First-principles data

Formula; Space group; Case; measured; Method; Result
alpha-AgSbS2; C2/c; -; density 5.26 g/cm³ (miargyrite); r2SCAN+D4; "theoretical density 5.20 g/cm³; formation energy ΔEcp relative to the most competing phases -7 meV/atom"
ScTiNi2C4; P4mm; -; -; DFT (r2SCAN); "theoretical density 5.51 g/cm³; formation energy ΔEcp relative to the most competing phases 158 meV/atom; cohesive energy per atom 6.34 eV per atom; density of states at the Fermi level 0.44 per eV per atom"
EuIrP; P213; -; -; DFT (r2SCAN); "theoretical density 10.20 g/cm³; cohesive energy per atom 5.45 eV per atom; density of states at the Fermi level 0.80 per eV per atom"
Y2Mg2Ru; I4/mmm; -; -; DFT (r2SCAN); "theoretical density 4.56 g/cm³; formation energy ΔEcp relative to the most competing phases -8 meV/atom; cohesive energy per atom 3.84 eV per atom; density of states at the Fermi level 0.47 per eV per atom"
SrCaMnN3; Cc; -; -; DFT (r2SCAN); "theoretical density 4.08 g/cm³; formation energy ΔEcp relative to the most competing phases 91 meV/atom; cohesive energy per atom 4.44 eV per atom"
NaH2SeI; Pmma; -; -; r2SCAN+rVV10; "theoretical density 3.11 g/cm³; formation energy ΔEcp relative to the most competing phases 35 meV/atom; cohesive energy per atom 2.55 eV per atom"
RbMnZrF6; F-43m; -; -; r2SCAN+U; "theoretical density 3.74 g/cm³; formation energy ΔEcp relative to the most competing phases 227 meV/atom"
MnTi3N4; R-3m; -; -; DFT (r2SCAN); "theoretical density 5.44 g/cm³; cohesive energy per atom 6.13 eV per atom; density of states at the Fermi level 0.32 per eV per atom"
AcOCl; P4/nmm; -; density 7.23 g/cm³ (tetragonal); DFT (r2SCAN); "theoretical density 7.15 g/cm³; formation energy ΔEcp relative to the most competing phases -233 meV/atom; cohesive energy per atom 6.06 eV per atom"
Na2CoGeO4; Pc; -; -; DFT (r2SCAN); "theoretical density 3.78 g/cm³; formation energy ΔEcp relative to the most competing phases 20 meV/atom; cohesive energy per atom 4.51 eV per atom"
KCuGaF6; P-421m; -; -; DFT (r2SCAN); "theoretical density 3.89 g/cm³; formation energy ΔEcp relative to the most competing phases 35 meV/atom; cohesive energy per atom 4.02 eV per atom"
V5W2Re; P4/mmm; -; -; DFT (r2SCAN); "theoretical density 12.03 g/cm³; cohesive energy per atom 6.04 eV per atom; density of states at the Fermi level 0.94 per eV per atom"
Pd3Ge; Pnma; -; -; DFT (r2SCAN); "theoretical density 10.74 g/cm³; formation energy ΔEcp relative to the most competing phases -9 meV/atom; cohesive energy per atom 4.48 eV per atom; density of states at the Fermi level 0.19 per eV per atom"
RbTlTe2; I4/mcm; -; -; DFT (r2SCAN); "theoretical density 5.95 g/cm³; formation energy ΔEcp relative to the most competing phases 1 meV/atom; cohesive energy per atom 2.52 eV per atom"
Ta5In; P4/mmm; -; -; DFT-PBE; "theoretical density 15.01 g/cm³; cohesive energy per atom 7.12 eV per atom; density of states at the Fermi level 0.80 per eV per atom"
GdOs4B4; P42/n; -; -; DFT (r2SCAN); "theoretical density 14.07 g/cm³; formation energy ΔEcp relative to the most competing phases -20 meV/atom; cohesive energy per atom 7.23 eV per atom; density of states at the Fermi level 0.57 per eV per atom"
KSb2F11; P-1; -; -; DFT (r2SCAN); "theoretical density 4.01 g/cm³; formation energy ΔEcp relative to the most competing phases -2 meV/atom; cohesive energy per atom 3.73 eV per atom"
CrReO3F3; P1; -; -; r2SCAN+U; theoretical density 5.68 g/cm³
CNBr; Pmmn; -; density 2.005 g/cm³; r2SCAN+D4; "theoretical density 2.66 g/cm³; formation energy ΔEcp relative to the most competing phases 525 meV/atom"
Mn3FeBeB3; Pm; -; -; DFT (r2SCAN); "theoretical density 6.35 g/cm³; cohesive energy per atom 4.92 eV per atom; density of states at the Fermi level 0.203 per eV per atom"
KH2F2(BF4); C2; -; -; DFT-PBE; "theoretical density 1.93 g/cm³; formation energy ΔEcp relative to the most competing phases -7 meV/atom; cohesive energy per atom 4.30 eV per atom"
BeFeF4; Cmcm; -; -; DFT-PBE; "theoretical density 3.18 g/cm³; formation energy ΔEcp relative to the most competing phases 53 meV/atom; cohesive energy per atom 4.76 eV per atom"
HfSe2S3; P21/m; -; -; r2SCAN+rVV10; "theoretical density 5.12 g/cm³; formation energy ΔEcp relative to the most competing phases 222 meV/atom; cohesive energy per atom 4.26 eV per atom; density of states at the Fermi level 0.17 per eV per atom"
Ag5(PO4)Se; P4/nmm; -; -; DFT (r2SCAN); "theoretical density 6.88 g/cm³; formation energy ΔEcp relative to the most competing phases -40 meV/atom; cohesive energy per atom 3.85 eV per atom"
V4S9Br4; P4/nmm; -; -; r2SCAN+rVV10; "theoretical density 3.22 g/cm³; formation energy ΔEcp relative to the most competing phases -17 meV/atom; cohesive energy per atom 4.03 eV per atom"
Pd3Sn7Sb2; P3m1; no spin; -; DFT (r2SCAN); "theoretical density 7.86 g/cm³; cohesive energy per atom 3.57 eV per atom; density of states at the Fermi level 0.39 per eV per atom"
KPdAlCl6; P-1; -; -; r2SCAN+rVV10; "theoretical density 2.53 g/cm³; formation energy ΔEcp relative to the most competing phases 54 meV/atom; cohesive energy per atom 3.46 eV per atom"
LiAgBaF6; I-4; -; -; r2SCAN+rVV10; "theoretical density 4.59 g/cm³; formation energy ΔEcp relative to the most competing phases 105 meV/atom; cohesive energy per atom 3.97 eV per atom"
cubic BaZrO3; Pm-3m; -; density 6.26 g/cm³ (cubic, theoretical density); DFT-PBEsol; theoretical density 6.28 g/cm³
CuFe3S5; P1; -; -; DFT (r2SCAN); "theoretical density 3.65 g/cm³; formation energy ΔEcp relative to the most competing phases 33 meV/atom; cohesive energy per atom 4.13 eV per atom"
PdPt2Te4; R-3m; -; -; r2SCAN+rVV10; "theoretical density 10.17 g/cm³; formation energy ΔEcp relative to the most competing phases 50 meV/atom; cohesive energy per atom 4.18 eV per atom; density of states at the Fermi level 0.31 per eV per atom"
ThScSb; P4/nmm; -; -; r2SCAN+rVV10; "theoretical density 8.16 g/cm³; formation energy ΔEcp relative to the most competing phases -14 meV/atom; cohesive energy per atom 5.30 eV per atom; density of states at the Fermi level 0.63 per eV per atom"